DFT results

Calculations on AuCuTaZn (F-43m, cubic) with DFT-r2SCAN yield a crystal density of 13.78 g/cm^3, a mean nearest-neighbour distance of 2.707 angstrom, an a-axis lattice constant of 6.252 angstrom and a mean bond length between the Ta site and its 8 nearest neighbours of 2.707 angstrom.
Calculations on LaPdSi (I41md) with r2SCAN+SOC yield a DOS within ~0.2 eV of EF of 0.568 states/eV per atom.
With PBEsol+DMFT, we obtain for CaNi2SrZn (Imm2, orthorhombic) (in the unit cell of SrCaPd2Zn) a largest lasting magnetic moment of any d shell in the paramagnetic regime of 0.050 μB, a largest equal-time local magnetic moment of any d shell of 0.881 μB and a quasiparticle mass enhancement of 1.179.
Calculations on Al2C (P-3m1, trigonal) with PET-MAD-S 1.6 (machine-learned potential) yield a volume of 12.1 Å3/atom.
Calculations on AsBGaN (P3m1, trigonal) with optB88-vdW yield a computed energy gap of 0.00 eV.
Calculations on α-O (external pressure of 6 GPa) with HSE06+D3 yield a relative change in volume ΔV/V0 of -33.18 %.
Calculations on Nb2S (P4/nmm) (+1% uniaxial strain along [110]) with rev-vdW-DF2 yield a volume of 17.1 Å3/atom.
Calculations on S6SnTi2 (C2/m, monoclinic) with DFT (LDA) (remark: doubtful: the gap is so narrow that the bands may be inverted) yield a me* of 0.70 m_0.